Q: What does B1WC give for MgZn2HgSe2Te2 (Pm)?
A: The mixing energy relative to Zn3HgSe2Te2 and Mg3HgSe2Te2 in the Amm2 structure is 8.998 meV/atom.